Simulation summary

[r2SCAN+U] MnNi3Mg3O8 (space group #166): m_e* in the ab plane = 1.1 m_e, electron effective mass along [001] = 1.2 m_e